| crystal | case | functional | length of the new Si-Si bond in the product [Å] | length of the new H-Si bond in the product [Å] |
|---|---|---|---|---|
| buckled-dimer p(2×2) phase of the clean (100) face of silicon | reaction SiH4 → SiH3* + H*, 1.18 nm² cell | r2SCAN+rVV10 | 2.35 | 1.49 |